Computed values

- AlN (P6₃mc, No. 186), Mg replacing Al at the I2 fault, (0001) plane,, net charge -1 e: r²SCAN (remark: not checked against measurements) segregation energy (on the site nearest the fault plane, negative if bound, from the side of the polar fault on which the guest's energy is lower) 0.285 eV, segregation energy (on the lowest site near the fault, negative if bound, from the side of the polar fault on which the guest's energy is lower) 0.087 eV
- SiC (F4̄3m, No. 216), Si-site O at the (111) ESF, net charge 0 e: HSE06 on r2SCAN geometries (remark: not checked against measurements) segregation energy (on the site nearest the fault plane, negative if bound) 0.031 eV, segregation energy (on the lowest site near the fault, negative if bound) 0.001 eV
- Ru (P6₃/mmc, No. 194), Ni_Ru at the (101̄1) CTB: r²SCAN (remark: not checked against measurements) segregation energy (on the tighter site in the fault plane, negative if bound) -0.416 eV
- Zn substituting for one Co atom at a depth of 3.0 Å in Co/Si-terminated CoSi(100): rev-vdW-DF2 (remark: this method missed its lab check on pure metals) segregation energy (from the like site 4.3 Å deep, negative if this site is favored) -0.32 eV
- Cu (Fm3̄m, No. 225), Cu-site As at the (111) ISF: RPBE on r2SCAN geometries (remark: not checked against measurements) segregation energy (on the site nearest the fault plane, negative if bound) -0.097 eV
- Mo (Im-3m), Te on Mo's site at the coherent twin boundary on (112): PBEsol on r2SCAN geometries (remark: not checked against measurements) segregation energy (on the site nearest the fault plane, negative if bound) -0.339 eV, segregation energy (on the lowest site near the fault, negative if bound) -0.363 eV